According to PET-OMAD-S (machine-learned potential), CsKCd2As2 [P4mm, No. 99] (remark: without LO-TO splitting) has a maximum zone-center phonon frequency (no LO-TO splitting) of 166 1/cm.
At the OFR2 level, Pd5In [P2/m, No. 10] shows a volume per atom of 15.3 Å3/atom.
According to HSE06, Nb4Mo3Pt [Pmmm] (+4.5% biaxial strain in the (001) plane) (remark: without LO-TO splitting) has a maximum zone-center phonon frequency (no LO-TO splitting) of 256 1/cm.
According to r2SCAN, Ba2SrZn3O6 [C2, No. 5] has a volume per atom of 16.2 Å3/atom.